Formula & Space group & Theory & Result \\
\hline
orthorhombic Sc6IrGa5 & Cmmm & r2SCAN & mean Bader charge on scandium atoms 1.45 e; mean Bader charge on iridium atoms -2.35 e; mean Bader charge on gallium atoms -1.27 e \\
rhombohedral La2CoNi & R3m & r²SCAN+rVV10 & shortest Co–Ni bond length 2.34 angstrom; shortest La–Ni bond length 2.98 angstrom; shortest La–Co bond length 2.99 angstrom \\
rhombohedral MgScSe2 & R-3m & r2SCAN & real part of the dielectric constant at a wavelength of 633 nm 3.0; imaginary permittivity ε″ at 633 nm 1.6 \\
tetragonal MgCo2NiC & P4/mmm & r2SCAN & R(450 nm) 45 %; R(550 nm) 53 %; R(633 nm) 57 %; R(650 nm) 58 % \\
orthorhombic NiMnO2(OH) & Cmc21 & r²SCAN+U shifted to the HSE06 gap & refractive index at 589 nm for light polarized along a 2.21; refractive index along the b axis at 589 nm 2.13; refractive index n in the crystallographic c direction at λ = 589 nm 1.95 \\
monoclinic Rh2PtB2 & Cc & r2SCAN & CIELAB lightness L* 72; CIELAB a* 5; CIELAB yellow-blue coordinate b* 1; C* value in CIELAB color space 5 \\
trigonal Rb3HgMn2Br9 & P-3m1 & r²SCAN+U+rVV10 shifted to the HSE06 gap & calculated absorption edge offset above Eg 0.35 eV; photon energy hν at the 10 per micron onset of direct absorption 3.04 eV; α at 589 nm (direct transitions only) 0.59 per μm; photovoltaic efficiency limit of a 0.5 μm film from direct optical transitions 16.5 % \\
orthorhombic Y2Mg5 & Ibam & r2SCAN & atomic volume 26 Å^3/atom \\
orthorhombic NbPdAs2 & Pnma & r2SCAN & shortest Pd–As bond length 2.52 angstrom; shortest Nb–As bond length 2.64 angstrom \\
Ca3NiGa3Ge2 & P-62m & r2SCAN & unscreened free-electron (Drude) plasma energy 3.40 eV; lowest unscreened intraband plasma energy over electric-field directions 2.94 eV; lowest volume plasmon energy Ep 13.66 eV; solar absorptance of an opaque sample 45 %; visible transmittance T_vis at a film thickness of 10 nm 18 %; width of the photon-energy range with hyperbolic dispersion 0.00 eV \\
hexagonal ScMn3B2 & P6/mmm & r2SCAN & real part of the dielectric constant at a wavelength of 633 nm 5.0; imaginary permittivity ε″ at 633 nm 18 \\
NaMnO2 & Pmmn & r²SCAN+U & E_form -2.1 eV per atom \\